DFT results

DFT-LDA predicts that orthorhombic NiSi2Zr [Pmn2_1] has an average volume per atom of 13.8 Å3/atom.